Computed values

The reaction Hf(NMe2)4 → C8H23HfN4* + H* (by C-H scission; Hf(NMe2)4 = tetrakis(dimethylamido)hafnium) on bare Ru(10-10) (0.92 nm² cell, gas at 10 Pa) was studied in transition-state theory on rev-vdW-DF2//r²SCAN+rVV10 (remark: this method missed its lab check on sticking probabilities; crowded by its periodic images; its electronic state is in doubt; r2SCAN+rVV10's magnetism here may be an artefact), where its log10 of the site-normalised net rate (s⁻¹) at 150 °C, parallel reactions not considered equals 4.1, its log10 of the site-normalised net rate (s⁻¹) at 250 °C, parallel reactions not considered equals 4.1, its log10 of the site-normalised net rate (s⁻¹) at 350 °C, parallel reactions not considered equals 4.0 and its log10 of the site-normalised net rate (s⁻¹) at 450 °C, parallel reactions not considered equals 4.0.
Within transition-state theory on r²SCAN+rVV10, the reaction O-H* + InCp → O-In* + CpH (InCp = (cyclopentadienyl)indium) at a full inhibitor layer of (dimethylamino)trimethylsilane (bound by SiMe3(NMe2) + H* → SiC3H9* + C2H7N; 2.5 per nm²) on a-HfO2 with a surface OH coverage of 6.7 per nm² (1.19 nm² cell, gas at 10 Pa) (remark: not checked against measurements; one patch of a glass that a learned potential made; with estimated vibrations) is found to have a log10 of the site-normalised net rate (s⁻¹) at 150 °C, parallel reactions not considered of -5.7, a log10 of the site-normalised net rate (s⁻¹) at 250 °C, parallel reactions not considered of -4.5 and a log10 of the site-normalised net rate (s⁻¹) at 350 °C, parallel reactions not considered of -3.7.
The reaction Ru(CO)3(tmm·H)* + H2 → Ru(CO)2(tmm·H)(H2)* + CO on Si(100)-(2×1), with one H on each dimer atom, carrying the product of Si-H* + Ru(tmm)(CO)3 → Si-Ru(CO)3(tmm·H)* (1.18 nm² cell, gas at 10 Pa) was studied in transition-state theory on rev-vdW-DF2//r²SCAN+rVV10 (remark: not checked against measurements; from a constrained structure, not a true saddle; the precursor's own reaction is doubtful; with estimated vibrations), where its log10 of the site-normalised net rate (s⁻¹) at 150 °C, parallel reactions not considered equals -13.1, its log10 of the site-normalised net rate (s⁻¹) at 250 °C, parallel reactions not considered equals -9.9, its log10 of the site-normalised net rate (s⁻¹) at 350 °C, parallel reactions not considered equals -7.8 and its log10 of the site-normalised net rate (s⁻¹) at 450 °C, parallel reactions not considered equals -6.2.
Within transition-state theory on optB88-vdW//r²SCAN+rVV10, the reaction [C6H6N]* + HfCpCl3 → Cl* + [C6H6N]Hf(C5H5)Cl2* (HfCpCl3 = trichloro(cyclopentadienyl)hafnium) at a full inhibitor layer of aniline (bound by aniline → C6H6N* + ½ H2; 2.7 per nm²) on clean (110) surface of tungsten (1.48 nm² cell, gas at 10 Pa) (remark: not checked against measurements; an unconfirmed saddle; the product can fall back, so it assumes a further step that takes 1 s; with estimated vibrations) is found to have a log10 of the site-normalised net rate (s⁻¹) at 150 °C, parallel reactions not considered of -5.0, a log10 of the site-normalised net rate (s⁻¹) at 250 °C, parallel reactions not considered of -6.9 and a log10 of the site-normalised net rate (s⁻¹) at 350 °C, parallel reactions not considered of -8.1.
The reaction HfCp(OMe)3 → Hf(OMe)3* + C5H5* (HfCp(OMe)3 = (cyclopentadienyl)trimethoxohafnium) at a full inhibitor layer of aniline (bound by aniline → C6H6N* + ½ H2; 5.4 per nm²), less one molecule per cell, on bare Cu(111) (1.48 nm² cell, gas at 10 Pa) was studied in transition-state theory on optB88-vdW//r²SCAN+rVV10 (remark: not checked against measurements; from a constrained structure, not a true saddle; the product can fall back, so it assumes a further step that takes 1 s; the top may be a constrained point on the way into the layer; with estimated vibrations), where its log10 of the site-normalised net rate (s⁻¹) at 150 °C, parallel reactions not considered equals -20.3, its log10 of the site-normalised net rate (s⁻¹) at 250 °C, parallel reactions not considered equals -19.0 and its log10 of the site-normalised net rate (s⁻¹) at 350 °C, parallel reactions not considered equals -18.1.
Within transition-state theory on optB88-vdW//r²SCAN+rVV10, the reaction Ru(EtCp)2 → Ru(EtCp)* + EtCp* (Ru(EtCp)2 = bis(ethylcyclopentadienyl)ruthenium) at a full inhibitor layer of butanethiol (bound by BuSH → C4H9S* + H*; 4.4 per nm²), less one molecule per cell, on clean (010) surface of orthorhombic NiSi (Pnma, b < a and b < c) (1.13 nm² cell, gas at 10 Pa) (remark: not checked against measurements; from a constrained structure, not a true saddle; the final products' energy is unknown; the reference layer relaxed to a lower form; the slab has a lower form; with estimated vibrations) is found to have a log10 of the site-normalised net rate (s⁻¹) at 150 °C, parallel reactions not considered of -43.5, a log10 of the site-normalised net rate (s⁻¹) at 250 °C, parallel reactions not considered of -35.5 and a log10 of the site-normalised net rate (s⁻¹) at 350 °C, parallel reactions not considered of -30.0.
Within transition-state theory on HSE06-D3(BJ)//r²SCAN+rVV10, the reaction aniline → NHPh* + H* (by N-H scission) on Ge(100)-(2×1):H with one H per dimer atom (1.28 nm² cell, gas at 10 Pa) (remark: r2SCAN+rVV10 missed its lab check on sticking probabilities; the product can fall back, so it assumes a further step that takes 1 s) is found to have a log10 of the site-normalised net rate (s⁻¹) at 150 °C, parallel reactions not considered of -12.6, a log10 of the site-normalised net rate (s⁻¹) at 250 °C, parallel reactions not considered of -12.8, a log10 of the site-normalised net rate (s⁻¹) at 350 °C, parallel reactions not considered of -12.9 and a log10 of the site-normalised net rate (s⁻¹) at 450 °C, parallel reactions not considered of -13.0.
The reaction N-H* + Ni(dmap)2 → N-Ni(dmap)* + Hdmap (Ni(dmap)2 = bis(1-dimethylamino-2-propoxo)nickel) on a-Si3N4 slab terminated by NH2 (4.3 nm⁻²) and NH (4.3 nm⁻²) (2.33 nm² cell, gas at 10 Pa) was studied in transition-state theory on r²SCAN+rVV10 (remark: this method missed its lab check on sticking probabilities; a lower, reacted state exists; a structure isn't fully relaxed; an upper limit; its edge-sharing tetrahedra may be unusually reactive; its electronic state is in doubt; one patch of a glass that a learned potential made; the slab has a lower form), where its log10 of the site-normalised net rate (s⁻¹) at 150 °C, parallel reactions not considered equals -2.2, its log10 of the site-normalised net rate (s⁻¹) at 250 °C, parallel reactions not considered equals -1.6, its log10 of the site-normalised net rate (s⁻¹) at 350 °C, parallel reactions not considered equals -1.5 and its log10 of the site-normalised net rate (s⁻¹) at 450 °C, parallel reactions not considered equals -1.4.
Within transition-state theory on r²SCAN+rVV10, the reaction MoF6 → MoF4* + F* + F* at a full inhibitor layer of acetylacetone (enol) (bound by Hacac → C5H7O2* + ½ H2; 3.3 per nm²) on clean (110) surface of molybdenum (1.54 nm² cell, gas at 10 Pa) (remark: not checked against measurements; each molecule is taken to wait as the bound ion; the adsorbed precursor is ionized, so this holds only at about one per cell; the inhibitors move aside, over an unknown barrier; the product can fall back, so it assumes a further step that takes 1 s; with estimated vibrations) is found to have a log10 of the site-normalised net rate (s⁻¹) at 250 °C, parallel reactions not considered of 1.6, a log10 of the site-normalised net rate (s⁻¹) at 400 °C, parallel reactions not considered of 0.9 and a log10 of the site-normalised net rate (s⁻¹) at 550 °C, parallel reactions not considered of -1.1.
Within transition-state theory on optB88-vdW//r²SCAN+rVV10, the reaction O-H* + HfCl4 → O-HfCl3* + HCl at a full inhibitor layer of bis(dimethylamino)dimethylsilane (bound by SiMe2(NMe2)2 + H* → SiC4H12N* + C2H7N; 1.8 per nm²) on a-Al2O3 with a surface OH coverage of 7.2 per nm² (1.11 nm² cell, gas at 10 Pa) (remark: not checked against measurements; a lower path may exist; from a constrained structure, not a true saddle; one patch of a glass that a learned potential made; the separated products may be too high; the slab has a lower form; the top may be a constrained point on the way into the layer; with estimated vibrations) is found to have a log10 of the site-normalised net rate (s⁻¹) at 150 °C, parallel reactions not considered of 1.3.
The reaction MoO2Cl2 → MoO2Cl* + Cl* at a full inhibitor layer of acetylacetone (enol) (bound by Hacac + OH* → C5H7O2* + H2O; 2.8 per nm²) on wurtzite CoO(0001) with 5.7 bridging OH per nm² (a model of native cobalt oxide) (1.40 nm² cell, gas at 10 Pa) was studied in transition-state theory on rev-vdW-DF2//r²SCAN+rVV10 (remark: not checked against measurements; a lower path may exist; from a constrained structure, not a true saddle; its electronic state is in doubt; the product can fall back, so it assumes a further step that takes 1 s; the top may be a constrained point on the way into the layer; this method nearly closes the oxide's gap; with estimated vibrations), where its log10 of the site-normalised net rate (s⁻¹) at 250 °C, parallel reactions not considered equals -4.0, its log10 of the site-normalised net rate (s⁻¹) at 400 °C, parallel reactions not considered equals -2.4 and its log10 of the site-normalised net rate (s⁻¹) at 550 °C, parallel reactions not considered equals -2.1.
The reaction Ru(tmm)(CO)3 → Ru(tmm)(CO)2* + CO* (Ru(tmm)(CO)3 = tricarbonyl(trimethylenemethane)ruthenium) at a full inhibitor layer of isopropanol (bound by iPrOH → C3H7O* + ½ H2; 5.0 per nm²), less one molecule per cell, on bare TiN(100) (1.78 nm² cell, gas at 10 Pa) was studied in transition-state theory on rev-vdW-DF2//r²SCAN+rVV10 (remark: not checked against measurements; from a constrained structure, not a true saddle; its electronic state is in doubt; the product can fall back, so it assumes a further step that takes 1 s; the top may be a constrained point on the way into the layer; with estimated vibrations), where its log10 of the site-normalised net rate (s⁻¹) at 150 °C, parallel reactions not considered equals -21.5, its log10 of the site-normalised net rate (s⁻¹) at 250 °C, parallel reactions not considered equals -20.0 and its log10 of the site-normalised net rate (s⁻¹) at 350 °C, parallel reactions not considered equals -19.0.